Calculations on the gas-phase ion-pair formation e⁻ + ZrCl2(NMe2)2 → ZrCl(NMe2)2⁺ + Cl⁻ + e⁻ with ωB97M-V//ωB97X-D3(BJ) (remark: not checked against measurements) yield a thermodynamic energy threshold E_thr at 0 K of 7.59 eV.
Calculations on the gas-phase reaction Si(CH3)3(N(CH3)2) → Si(CH3)3(N(CH2)(CH3)) + H with a collision-limit estimate on ωB97M(2)//PBE0-D3(BJ) with Lindemann falloff (remark: not checked against measurements) yield a log10 of the upper-bound first-order rate constant (s⁻¹) at 300 °C under 100 Pa of N₂ of -17.1.
Calculations on CN surface species on an MoSi₂(112) slab (tetragonal, Si-terminated) with rev-vdW-DF2 yield a smallest bond length between C of the adsorbate and Si of the surface of 1.86 Å and a carbon–nitrogen bond length in the adsorbate of 1.17 Å.
With ωB97X-D3(BJ), we obtain for the gas-phase ligand exchange WH2Cp2 + AlCl3 → WH2CpCl + AlCpCl2 an internuclear separation of the reacting W–C bond in the first reactant of 2.22 Å, a Mayer bond order of the reacting W-C bond in the first reactant of 2.46, a Hirshfeld charge of W in the first reactant of 0.17 e, a bond distance d(Al–Cl) (reactant 2, reacting bond) of 2.07 Å, a MBO of the reacting Al–Cl bond in reactant 2 of 1.27 and a charge on the aluminum centre in the second reactant by Hirshfeld partitioning of 0.54 e.